We ran PBE+D3(BJ) on WPI (space group P63mc) and found that its elastic modulus C33 is 154.7 GPa and its elastic modulus C44 is 51.33 GPa.
We ran DFT (PBEsol) on neutral V_Ge (site 2 of 2) in monoclinic GeSi2N4 (space group #6) (28-atom host supercell, chemical potentials taken from the elemental phases) (remark: doubtful: it includes the strain energy of another functional's geometry) and found that its defect formation enthalpy ΔH_f is 8.34 eV.
We ran DFT (PBE) on orthorhombic FeCoAs2 (100) (space group #31) (6.8 Å thick) (remark: doubtful) and found that its work function is 4.49 eV.
When trigonal CdZnSeTe (11-20) (space group #156) (6.5 Å thick) is calculated with DFT (PBE), the ⟨d_NN⟩ is 2.537 Å, the extent of the slab's atomic coordinates along the surface normal is 4.714 Å and the minimum interatomic distance is 2.403 Å.